## Ge₅Si₃ (space group P3m1), +0.5% biaxial strain parallel to (0001)
PBE results
calculated smallest direct gap: 0.264 eV

## Cd₂HfO₆Zr (space group P4/mmm)
PBEsol results
remark: doubtful
density of states within about 0.2 eV of the Fermi level: 0.089 states/eV per atom

## NaCuMnO2 (space group Pnma)
PBE+U results
lattice constant a: 6.182 Å
lattice constant b: 3.146 Å
lattice constant c: 13.93 Å

## Cu₂Ni (space group Fm-3m), constrained to the NiPt₂ lattice
PBEsol results
net magnetic moment: 0.00 μB per atom

## AlBi₂O₆Ru (space group Fm-3m)
PBEsol results
density of states within about 0.2 eV of the Fermi level: 0.439 states/eV per atom
spin polarisation near the Fermi level: -17.34 %

## TaOTe (space group Pmn21)
PET-OMat-S (machine-learned potential) results
volume: 18.1 Å³ per atom

## Ge₂IrNi₂PtSi₂ (space group Pm)
rSCAN results
calculated band gap: 0.00 eV

## Nb2BO (space group R-3m), on the lattice of Nb2CO
PBE results
density of states within about 0.2 eV of the Fermi level: 0.281 states/eV per atom
mean Fermi velocity: 7.314 10⁵ m/s

## Hf3TiO8 (space group C222), +2% biaxial strain in the (001) plane, other dimensions held
PBE results
energy relative to the unstrained cell: 11.73 meV/atom
mean in-plane stress, positive in tension: 7.068 GPa

## AlGa₂GdO₆ (space group Cm)
PBEsol results
mean distance from the Gd site to its 6 nearest neighbours: 2.295 Å

## GeSi₂ (space group P3m1), -2% uniaxial deformation along [0001]
PBE results
energy relative to the unstrained cell: 4.474 meV/atom
uniaxial stress, positive in tension: -3.303 GPa

## Ca₂H₃O₆P (space group P-62m), +3.6% uniaxial deformation along [0001]
LDA results
calculated smallest direct gap: 1.286 eV